Relaxed structures from a DFT study of a free-standing (100) film of 6 cation layers cut from non-polar orthorhombic (Pbcn) Hf0.5Zr0.5O2; indexed on a 4.9 × 5.7 × 5.2 Å cell, Hf and Zr in alternate planes, with 2 H2O taken up on each face per 30 Å² cell

They can include metastable forms, forms that only their symmetry keeps from distorting, and reference structures, such as a clean host or a free molecule. Many lattices were held, and may come from another functional. Learned potentials proposed many of the starting structures, and made any amorphous part.

A film (8 H, 6 Hf, 28 O and 6 Zr atoms), relaxed in r2SCAN+rVV10:
48
Lattice="5.2088 0 0 0 5.6945 0 0 0 30.5" pbc="T T F"
H 2.883 2.569 7.003
H 0.304 3.07 7.134
H 1.119 1.22 7.781
O 2.537 2.269 7.849
H 3.71 4.426 7.85
O 0.416 0.541 7.928
O 3.014 5.114 7.949
O 5.155 3.359 7.98
Zr 3.91 1.173 9.01
Hf 1.306 4.576 9.043
O 2.226 0.583 10.138
O 4.849 5.105 10.143
O 2.218 3.431 10.436
O 4.818 2.218 10.477
Hf 1.332 1.775 11.538
Zr 3.943 3.933 11.54
O 2.99 2.262 12.658
O 0.405 3.403 12.673
O 0.403 0.55 12.875
O 2.991 5.114 12.889
Zr 3.925 1.07 14.009
Hf 1.323 4.639 14.012
O 2.236 0.561 15.141
O 4.851 5.095 15.117
O 4.851 2.248 15.382
O 2.236 3.409 15.358
Hf 1.323 1.792 16.487
Zr 3.925 3.917 16.49
O 2.991 2.267 17.609
O 0.404 3.397 17.624
O 0.406 0.556 17.826
O 2.99 5.109 17.84
Zr 3.944 1.086 18.959
Hf 1.332 4.623 18.961
O 4.819 5.066 20.022
O 2.219 0.584 20.063
O 4.85 2.259 20.355
O 2.227 3.431 20.36
Hf 1.307 1.729 21.455
Zr 3.911 4.02 21.488
O 5.157 0.514 22.52
O 3.014 2.267 22.549
H 3.711 1.579 22.649
O 0.417 3.39 22.57
H 1.119 4.068 22.717
O 2.539 5.116 22.65
H 0.306 0.225 23.366
H 2.886 5.415 23.497
